Computed values

## NiAl2 (I4/mmm), (102) surface, no spin
r²SCAN results
surface energy γ: 1.78 J/m²

## Ba<sub>2</sub>TaNb<sub>4</sub>O<sub>9</sub> (201) (P4/mmm)
r²SCAN results
surface energy γ: 1.43 J/m²

## Sc<sub>2</sub>Cu<sub>3</sub>Al<sub>5</sub> (151) (Cmc2<sub>1</sub>)
r²SCAN results
surface energy γ: 1.64 J/m²

## Ti<sub>3</sub>BiTe (001) (P4/nmm)
r²SCAN results
surface energy γ: 0.07 J/m²

## YMgPd (P-62m), (10-10) surface
r²SCAN results
surface energy γ: 1.14 J/m²

## Hf<sub>4</sub>WN<sub>4</sub> (001) (I4/m)
r²SCAN results
surface energy γ: 1.87 J/m²

## Sc2Mg3 (I4/mmm), (001) surface
r2SCAN+rVV10 results
surface energy γ: 0.89 J/m²

## Cs3P7 (P41), (110) surface
r²SCAN results
surface energy γ: 0.12 J/m²

## spinel MgCo<sub>2</sub>O<sub>4</sub> (331), no spin
r²SCAN results
remark: may be polar
surface energy γ: 2.41 J/m²

## ScRuB2 (Pnma), (210) surface
r²SCAN results
surface energy γ: 2.45 J/m²

## Sr<sub>2</sub>Nb<sub>5</sub>O<sub>9</sub> (201) (P4/mmm)
r²SCAN results
surface energy γ: 1.45 J/m²

## Al<sub>2</sub>CTe (110) (I-42d)
r2SCAN+rVV10 results
surface energy γ: 1.31 J/m²